Within ωB97M-V/SMD//B3LYP-D4, the first transition state in the aqueous cleavage of the Si-C bond of SiF3-CH2Si(OH)3 (a cluster model of SiC or SiCO) by OH⁻ (3 further explicit waters, etchant at 1 mol/L, associative path; at this point: 2 Si-O bonds form and H transfer) is found to have a bond order (Wiberg) of the Si–C linkage to the departing fragment of 0.79, an IAO partial charge of the central Si of 1.91 e and a partial charge on the leaving carbon from intrinsic atomic orbital analysis of -1.17 e.